Calculated properties

- tetragonal Ti2Cu3 (I4/mmm, tetragonal): vdW-DF-cx (remark: doubtful: the smearing may have much effect on the result) density of states N(E) averaged over approximately E_F ± 0.2 eV 1.059 states/eV per atom, largest on-site spin moment 0.000 Bohr magnetons
- tetragonal PtNi4 (I4/m, tetragonal), +2.4% biaxial strain in the (001) plane, other dimensions held: BLYP density of states N(E) averaged over approximately E_F ± 0.2 eV 1.558 states/eV per atom, degree of spin polarisation around E_F -76.09 %, largest on-site spin moment 0.663 Bohr magnetons
- tetragonal Ba4Mg3Li (P4/mmm, tetragonal): r²SCAN density of states N(E) averaged over approximately E_F ± 0.2 eV 0.953 states/eV per atom, modulus of rigidity (Hill average) 9.15 GPa, Hill-averaged Young's modulus 22.67 GPa, C11 20.22 GPa, C12 13.35 GPa, C13 10.08 GPa
- orthorhombic Co3Fe5 (Pmm2, orthorhombic): PBEsol (remark: doubtful: it relaxed to a cell whose proportions differ from the given one's by over 8%) density of states N(E) averaged over approximately E_F ± 0.2 eV 1.256 states/eV per atom, degree of spin polarisation around E_F 13.89 %, largest on-site spin moment 1.309 Bohr magnetons
- cubic CoIr3 (Pm-3m, cubic): r²SCAN density of states N(E) averaged over approximately E_F ± 0.2 eV 1.373 states/eV per atom, mean magnitude of the group velocity on the Fermi surface 4.125 10⁵ m/s, modulus of rigidity (Hill average) 202.1 GPa, Hill-averaged Young's modulus 508.4 GPa, C11 560.1 GPa, C12 245.1 GPa
- rhombohedral TaS2 (R-3m, rhombohedral), at 2 GPa: M06-SX density of states N(E) averaged over approximately E_F ± 0.2 eV 0.325 states/eV per atom, mean magnitude of the group velocity on the Fermi surface 7.832 10⁵ m/s
- orthorhombic SrIrNi (Imma, orthorhombic): LDA density of states N(E) averaged over approximately E_F ± 0.2 eV 0.744 states/eV per atom
- hexagonal BaInP (P63/mmc, hexagonal): HSE06 density of states N(E) averaged over approximately E_F ± 0.2 eV 0.365 states/eV per atom
- LaAlGe (P-6m2): LDA+SOC density of states N(E) averaged over approximately E_F ± 0.2 eV 0.201 states/eV per atom, mean magnitude of the group velocity on the Fermi surface 3.372 10⁵ m/s
- tetragonal WNi2Zn3 (P4/mmm, tetragonal): HISS density of states N(E) averaged over approximately E_F ± 0.2 eV 0.303 states/eV per atom
- orthorhombic Sc2Ir2Zn (Immm, orthorhombic), on the lattice of Sc2Co2Zn: PBEsol+SOC density of states N(E) averaged over approximately E_F ± 0.2 eV 0.611 states/eV per atom
- rhombohedral Nb2NiAl3 (R-3m, rhombohedral): WC density of states N(E) averaged over approximately E_F ± 0.2 eV 0.629 states/eV per atom
- rhombohedral ordered In0.5Ga0.5As0.25Sb0.75 (R-3m, rhombohedral): r²SCAN-L (remark: doubtful) density of states N(E) averaged over approximately E_F ± 0.2 eV 0.594 states/eV per atom
- tetragonal LaAu2SbAs (P4/nmm, tetragonal): TASK density of states N(E) averaged over approximately E_F ± 0.2 eV 0.285 states/eV per atom
- Gd2BiO2 (I4/mmm): LDA+U+SOC density of states N(E) averaged over approximately E_F ± 0.2 eV 0.137 states/eV per atom, largest on-site spin moment 6.819 Bohr magnetons, maximum absolute local orbital moment 0.014 Bohr magnetons
- hexagonal SrAuAs (P-6m2, hexagonal), +2.4% biaxial strain in the (0001) plane: LDA (VWN) density of states N(E) averaged over approximately E_F ± 0.2 eV 0.199 states/eV per atom, mean magnitude of the group velocity on the Fermi surface 3.692 10⁵ m/s
- monoclinic NaAuTe2 (C2/m, monoclinic): LDA density of states N(E) averaged over approximately E_F ± 0.2 eV 0.176 states/eV per atom, mean magnitude of the group velocity on the Fermi surface 8.807 10⁵ m/s
- Zn5S2Se2Te (C2/m): PBEsol density of states N(E) averaged over approximately E_F ± 0.2 eV 0.127 states/eV per atom
- tetragonal MgYAg2 (P4/mmm, tetragonal): optB88-vdW density of states N(E) averaged over approximately E_F ± 0.2 eV 0.619 states/eV per atom, mean magnitude of the group velocity on the Fermi surface 5.314 10⁵ m/s
- V5Ru4Ir (P4/mmm): LAK density of states N(E) averaged over approximately E_F ± 0.2 eV 1.214 states/eV per atom
- trigonal TaTi2SiC4 (P3m1, trigonal), -4.5% biaxial strain in the (10-10) plane, other dimensions held: LDA density of states N(E) averaged over approximately E_F ± 0.2 eV 0.274 states/eV per atom
- monoclinic SnMoSe4 (C2/m, monoclinic): LDA density of states N(E) averaged over approximately E_F ± 0.2 eV 0.610 states/eV per atom
- hexagonal Ti3MoCo3Al (P-6m2, hexagonal): LAK density of states N(E) averaged over approximately E_F ± 0.2 eV 0.788 states/eV per atom
- orthorhombic NiSi (Pmmn, orthorhombic), +3.38% shear strain between [001] and [010]: PBEsol density of states N(E) averaged over approximately E_F ± 0.2 eV 0.280 states/eV per atom, mean magnitude of the group velocity on the Fermi surface 5.865 10⁵ m/s, strain energy per atom 5.214 meV atom⁻¹, shear stress 4.389 GPa